DFT results

IrSi2 (iridium silicide) (Fm-3m, No. 225) by the RPA on a second structure type (on r2SCAN's orbitals) -> relative energy of the rutile phase in the random-phase approximation 251 meV atom⁻¹, abs(E_RPA − E_RPA(rutile-type)) 251 meV atom⁻¹